DFT results

Q: What does rev-vdW-DF2 give for the reaction Cu(Me-amd)* + H* → Cu* + HMe-amd* on Cu(111) (HMe-amd: N,N'-dimethylacetamidine, Me-amd: N,N'-dimethylacetamidinate) (remark: the saddle is only one stage's, and another may be higher; DFT didn't follow the whole path)?
A: The Cu-N bond length in the transition state (breaking bond) is 1.99 angstrom, the d(N–H) at the transition state for the incipient bond is 1.57 angstrom, the TS imaginary mode frequency with a frozen slab (absolute value) is 993 cm^-1, the transition-state net Bader charge of the adsorbate is -0.13 e and the ZPE difference between transition state and initial state is -0.08 eV.

Task: estimate the rev-vdW-DF2 result for the reaction Cu(dmap)* → Cu* + dmap* on Al-terminated θ-CuAl2(001) (dmap: 1-dimethylamino-2-propoxide) (remark: the saddle has no imaginary mode on a rigid slab; the surface itself rearranges).
Answer: Cu-N bond length in the transition state (breaking bond) 3.15 angstrom, transition-state net Bader charge of the adsorbate -2.15 e and ZPE difference between transition state and initial state -0.03 eV